First-principles data

Y2AgBiO6 (space group R3) by DFT (r2SCAN) -> NN Bi–O separation 2.09 Å, NN Y–O separation 2.22 Å, NN Ag–O separation 2.30 Å
orthorhombic RuOBrCl (space group No. 44), Ru-99 Mossbauer data by r2SCAN+rVV10 -> Ru isomer shift δ (vs. Ru metal) -0.32 mm/s, Ru quadrupole coupling constant -0.68 mm/s, Ru-site V$_{zz}$ -8.83 ×10²¹ V/m², η$_{Q}$(Ru) 0.20
triclinic Tb$_{2}$Co(SO$_{4}$)$_{2}$(TeO$_{3}$)$_{2}$ (space group No. 2) by r2SCAN+U -> G-modulus 29.9 GPa, elastic modulus 74.9 GPa, Poisson ratio 0.25, crystal density 5.31 g/cm^3, hydrostatic bulk modulus 44.6 GPa, universal anisotropy factor A$_{U}$ 1.7
monoclinic Y$_{2}$TiIr$_{2}$ (space group No. 15), Ir-193 Mossbauer data by DFT (r2SCAN) -> Ir isomer shift δ (vs. Ir metal) 2.25 mm/s
monoclinic Sr$_{2}$Ni(SeO$_{3}$)$_{2}$Cl$_{2}$ (space group No. 14) by hybrid DFT (HSE06) -> maximum absolute site-projected moment within Ni spheres 1.71 μB
trigonal Zr$_{2}$Ni$_{4}$AlSb (space group No. 164) by DFT (r2SCAN) -> abs(C$_{Q}$) for Al 15.5 MHz, Al NQR frequency ν$_{NQR}$ (highest line) 4.64 MHz, Sb-site V$_{zz}$ 8.34 ×10²¹ V/m², η$_{Q}$(Sb) 0.00, abs(C$_{Q}$) for Sb 110 MHz, Sb NQR frequency ν$_{NQR}$ (highest line) 32.9 MHz
hexagonal CaCo$_{2}$Ga$_{9}$ (space group No. 191) by DFT (r2SCAN) -> ρλ product along the least favorable axis 34.3 ×10⁻¹⁶ Ω m²
Ca2Mg3Ir2 (space group C2/m) by DFT (r2SCAN) -> N(E$_{F}$) including spin-orbit coupling 0.41 per eV per atom, atomisation energy per atom including spin-orbit effects 3.50 eV/atom
tetragonal NbRhPd$_{2}$ (space group No. 139) by DFT (r2SCAN) -> mean net atomic charge of Nb from Bader analysis 1.48 e, mean net atomic charge of Rh from Bader analysis -0.53 e, mean net atomic charge of Pd from Bader analysis -0.48 e
CaAu7Ga2Sn2 (space group Cmmm) by DFT (r2SCAN) -> imaginary part of the interband dielectric function at 0.5 eV 91, imaginary part of the interband dielectric function at 0.75 eV 83, imaginary part of the interband dielectric function at 1 eV 71, imaginary part of the interband dielectric function at 1.25 eV 48, imaginary part of the interband dielectric function at 1.5 eV 37, imaginary part of the interband dielectric function at 2 eV 23
tetragonal ScAgSb$_{2}$ (space group No. 129) by DFT (r2SCAN) -> reflectivity at 450 nm 54 %, reflectivity at 550 nm 52 %, reflectivity at 633 nm 53 %, reflectivity at 650 nm 54 %
Ti6C2O2N (space group C2/m) by DFT (r2SCAN) -> imaginary part of the interband dielectric function at 3 eV 7.8, imaginary part of the interband dielectric function at 5 eV 6.8
diyttrium carbide electride (space group No. 166) by r2SCAN+rVV10 -> lightness (L*) 65, a* value 3, b* value 9, CIELAB chroma C* 9
KCuMnSe2S (space group Cmcm) by DFT (r2SCAN) -> net magnetic moment μ 0.52 μ_B/atom
orthorhombic Cu$_{8}$AuZn$_{4}$ (space group No. 25) by DFT (r2SCAN) -> bare intraband plasma frequency ħω_p 7.03 eV, minimum unscreened plasma energy over polarizations 6.31 eV, lowest plasmon energy 11.81 eV, quasi-static Q$_{LSPR}$ (−ε$_{1}$/ε$_{2}$) at 633 nm 1.8, solar absorptance α$_{s}$ (opaque) 21 %, T$_{lum}$ (film thickness 10 nm) 37 %
orthorhombic Sr$_{4}$BiSbO (space group No. 63), Sb-121 Mossbauer data by r2SCAN+rVV10 -> δ$_{IS}$ (Sb, rel. to InSb) 1.64 mm/s, Sb quadrupole coupling constant 1.59 mm/s, Sb-site V$_{zz}$ -3.62 ×10²¹ V/m², η$_{Q}$(Sb) 0.58
orthorhombic La$_{3}$Ir$_{2}$Pd$_{2}$Si$_{4}$ (space group No. 71) by DFT (r2SCAN) -> λ$_{dip}$ (reflectance) 530 nm, R at the reflectance dip 38 %
cubic CuMnFe$_{4}$O$_{8}$ (space group No. 216) by hybrid DFT (HSE06) -> computed minimum vertical gap between the valence and conduction bands 1.88 eV
orthorhombic Sc$_{6}$IrIn$_{5}$ (space group No. 71) by DFT (r2SCAN) -> bulk modulus B$_{0}$ 78 GPa
U2TiSe6 (space group C2/m) by r2SCAN+rVV10 -> NN Ti–Se separation 2.57 Å, NN U–Se separation 2.75 Å
monoclinic Na$_{3}$Tl$_{3}$CrBr$_{8}$ (space group No. 12) by r2SCAN+U+rVV10 shifted to the HSE06 gap -> principal refractive index at 589 nm (11° from a) 1.87, refractive index n$_{b}$ at 589 nm 1.87, principal index of refraction at λ = 589 nm with vibration direction 21° from c 1.96
tetragonal Ta$_{3}$Ru$_{2}$ (space group No. 123) by DFT (r2SCAN) -> imaginary part of the interband dielectric function at 3 eV 23, imaginary part of the interband dielectric function at 5 eV 14
Sc2VIr5B2 (space group P4/mbm) by DFT (r2SCAN) -> size of the spin moment per vanadium atom with spin-orbit interaction included 1.14 μB
tetragonal FeNi$_{2}$Pt$_{9}$ (space group No. 123) by DFT (r2SCAN) -> plasma energy 5.48 eV, v$_{F}$,rms 3.85 ×10⁵ m/s, ρ$_{0}$ × λ 7.73 ×10⁻¹⁶ Ω m², lowest free-carrier plasma energy 4.99 eV, largest principal plasma frequency 5.71 eV, ρ$_{0λ}$ along the best axis 7.08 ×10⁻¹⁶ Ω m²